Q: What does RPBE + Boltzmann transport give for hexagonal NbRh3 in P6_3/mmc, #194 (remark: the same calculation in r2SCAN missed its lab check)?
A: The electrical resistivity due to phonon scattering at 373 K, current along a is 16.1 μΩ-cm, the ρ_ph along the c axis at 373 K is 14.6 μΩ-cm and the average electrical resistivity over crystal directions at 373 K, phonon scattering only is 15.6 μΩ-cm.